{"formula": "Al2O3 film on the In0.5Ga0.5As(110) substrate", "case": "As atom (bonded to 1 Si at 2.34 Å, 1 Ga at 2.53 Å and 1 In at 2.72 Å; bonded to the added Si; 0.6 Å into the In0.5Ga0.5As from the interface) at a Ga dangling bond (backed by three As) with Si in place of the Ga (charge +2; 1.4 Å into the In0.5Ga0.5As from the interface) in a stack", "xc": "r²SCAN ΔSCF on HSE06 geometries", "remark": "atoms' shifts narrowly missed their lab check; one small model of the interface; the alloy is an ordered stand-in", "ΔE_B(As 3d) relative to the same atom in the defect-free system [eV]": 0.98}
{"formula": "c-boron arsenide", "case": "arsenic antisite on the boron site neighboring hydrogen in an interstitial position (As(B)–H(i)), charge +1, atom: As with 3 B at 2.04 to 2.06 Å and 1 As at 2.35 Å, bonded to the defect's own As", "xc": "r²SCAN ΔSCF", "remark": "such values missed their lab check; one k-point can split like atoms by about 0.3 eV", "E_B(As 3d) − E_B(As 3d, perfect crystal) [eV]": 0.80, "initial-state contribution to the As 3d core-level shift relative to the perfect crystal [eV]": 0.92, "final-state contribution to the As 3d core-level shift relative to the perfect crystal [eV]": -0.12}